Simulation summary

Crystal & Space group & System & Functional & Remark & Surface formation energy [J/m^2] \\
\hline
(11-20) trigonal Al3 In1 P2 Sb2 surface & P3m1 & 6.3 Å thick film & r2SCAN+D3(BJ)+SOC & doubtful: it includes the strain energy of another functional's geometry & 0.76 \\
RaO & Fm-3m & (110) surface, 16.0 Å film & r2SCAN & - & 0.68 \\
(010) monoclinic As2 Cs1 In1 Mg1 surface & C2/m & 6.6 Å thick film & MS0 & doubtful: it includes the strain energy of another functional's geometry & 0.50 \\
(110) tetragonal Hf2 Mo1 Pd1 surface & P4/mmm & 9.3 Å thick film & r2SCAN & - & 2.20 \\
(001) orthorhombic Se3 Ta1 Tl1 surface & Pnma & 22.1 Å thick film & AM05 & doubtful: it includes the strain energy of another functional's geometry & 0.08 \\
SrSn2Te3 & C2/m & (010) surface, 6.8 Å film & N12 & - & 0.49 \\
(11-20) hexagonal Cu3 Ni1 surface & P-6m2 & 7.5 Å thick film & LDA & doubtful: it includes the strain energy of another functional's geometry & 2.77 \\
LaIrSbO & P4/nmm & (101) surface, 7.6 Å film & PBEsol & - & 1.06 \\
InGa3AsSb3 & Cm & (010) surface, 8.3 Å film & r2SCAN & - & 0.32 \\
ScIrBi & F-43m & (110) surface, 9.0 Å film & vdW-DF3-opt1 & doubtful: it includes the strain energy of another functional's geometry & 1.23 \\
(100) tetragonal Al1 B1 Cu2 S4 surface & I-4 & 12.7 Å thick film & r2SCAN & doubtful: the cells may differ in a second way, such as a distortion that only some of them made, so their differences needn't come from the stated change & 1.15 \\
(100) tetragonal Rh1 Si2 Ti2 surface & P4/mbm & 12.2 Å thick film & optB86b-vdW & doubtful: it includes the strain energy of another functional's geometry & 2.48 \\
NiCu8Ga6 & R-3 & (0001) surface, 9.9 Å film & PET-OMat-S (machine-learned potential) & - & 0.93 \\
Cu2CdSiS2Se2 & Fmm2 & (110) surface, 8.3 Å film & r2SCAN+SOC & doubtful: it includes the strain energy of another functional's geometry & 0.68 \\
(010) monoclinic Ag1 Ca1 La1 Te3 surface & P2_1/m & 10.8 Å thick film & HISS+SOC & doubtful: it includes the strain energy of another functional's geometry & 0.67 \\
(10-10) rhombohedral Cl1 F2 Na1 surface & R-3m & 8.6 Å thick film & PBEsol & - & 0.29 \\
(010) orthorhombic Au4 Cu1 Ga1 surface & Cmmm & 16.3 Å thick film & vdW-DF3-opt2 & doubtful: it includes the strain energy of another functional's geometry & 1.02 \\
(100) monoclinic Co3 Fe2 Ni4 surface & C2/m & 10.0 Å thick film & PBEsol & - & 2.91 \\
(100) tetragonal Al1 Ba1 Sn1 Zn2 surface & I4mm & 11.5 Å thick film & rev-vdW-DF2 & doubtful: it includes the strain energy of another functional's geometry & 0.84 \\
(110) tetragonal Ca2 Sr1 Zn3 surface & P4/mmm & 5.2 Å thick film & r2SCAN & - & 0.64 \\
(010) orthorhombic Ca1 Pb4 S5 surface & Immm & 8.8 Å thick film & SG4 & - & 0.31 \\
(10-10) hexagonal Al1 Ir1 La1 surface & P-62m & 12.2 Å thick film & PBEsol & - & 1.26 \\
(100) orthorhombic Rh1 Ta1 surface & Pmma & 6.8 Å thick film & r2SCAN & - & 2.54 \\
(10-11) alpha-quartz germanium dioxide surface & - & 10.3 Å thick film & HSE06 & - & 1.44 \\
(100) monoclinic Ba2 Cd2 Cu2 S5 surface & C2/m & 6.6 Å thick film & HSE06 & - & 0.47 \\
(100) monoclinic Al1 O3 V1 surface & P2_1/m & 19.6 Å thick film & r2SCAN+D3(BJ) & not the ground state & 1.85 \\
(100) orthorhombic silver thioarsenate surface & Pmn2_1 & 3.9 Å thick film & HISS & doubtful: it includes the strain energy of another functional's geometry & 0.36 \\
TiTaZnC & R3m & (11-20) surface, 6.1 Å film & SevenNet-0 (machine-learned potential) & - & 2.09 \\
(001) monoclinic Eu1 F7 Sn1 surface & P2_1 & 8.1 Å thick film & PBEsol & - & 0.48 \\
(11-20) rhombohedral ordered GeSe0.5Te0.5 surface & R3m & 4.1 Å thick film & LDA & doubtful: it includes the strain energy of another functional's geometry & 0.37 \\
Sr3CaS4 & P4/mmm & (110) surface, 5.9 Å film & HISS & doubtful: it includes the strain energy of another functional's geometry & 0.42 \\
(100) tetragonal Ta1 Ti8 surface & I4/mmm & 8.7 Å thick film & MS-PBEl & doubtful: it includes the strain energy of another functional's geometry & 1.96 \\